formula & case & functional & remark & result \\
\hline
free-standing ZrO$_{2}$ slab (parent phase: polar orthorhombic Pca21, orientation: (111), cation layers: 5) & polar direction c, strained -3% along both in-plane directions, no surface passivation, sides designated by the polarization of the bulk-truncated slab & r²SCAN+rVV10 & not checked against measurements; the film left that phase as it relaxed, and what it became depends on the search & mean bond length in cation layer 1 (counted from the polarization's positive face) 2.165 Å; mean bond length in cation layer 2 (counted from the polarization's positive face) 2.159 Å; mean bond length in cation layer 3 (counted from the polarization's positive face) 2.156 Å; mean bond length in cation layer 4 (counted from the polarization's positive face) 2.159 Å; mean bond length in cation layer 5 (counted from the polarization's positive face) 2.165 Å \\
free-standing HfO$_{2}$ slab (parent phase: polar orthorhombic Pca21, orientation: (011), cation layers: 8) & polarization along c, H$_{2}$O adsorbed on both sides, 4 per side per 37 Å² surface cell & r²SCAN+rVV10 & not checked against measurements & mean bond length in cation layer 1 (counted from the polarization's positive face) 2.117 Å; mean bond length in cation layer 2 (counted from the polarization's positive face) 2.129 Å; mean bond length in cation layer 3 (counted from the polarization's positive face) 2.120 Å; mean bond length in cation layer 4 (counted from the polarization's positive face) 2.118 Å; mean bond length in cation layer 5 (counted from the polarization's positive face) 2.116 Å; mean bond length in cation layer 6 (counted from the polarization's positive face) 2.122 Å \\
freestanding (110)-oriented monoclinic Hf$_{0.5}$Zr$_{0.5}$O$_{2}$ (P21/c) thin film with a thickness of 8 cation layers & Hf and Zr on alternate atomic planes, top and bottom surfaces each with 3 O exchanged for 3 NH per 38 Å² cell & r²SCAN+rVV10 & not checked against measurements & mean bond length in cation layer 1 (counted from the surface, mean of both faces) 2.092 Å; mean bond length in cation layer 2 (counted from the surface, mean of both faces) 2.165 Å; mean bond length in cation layer 3 (counted from the surface, mean of both faces) 2.139 Å; mean bond length in cation layer 4 (counted from the surface, mean of both faces) 2.133 Å \\